First-principles data

r²SCAN run on AgHg2AlS4 (space group I-42m) finished: cell length a = 5.836 Å, c lattice constant = 11.06 Å
r²SCAN run on scheelite-type ZrSiO4, Fe_{Si} defect, 1 in 8 finished: cell length a = 4.767 Å, c lattice constant = 10.52 Å, avg. dopant–NN distance (4 neighbors) = 1.775 Å, per-atom volume change ΔV/V0 = 1.036 %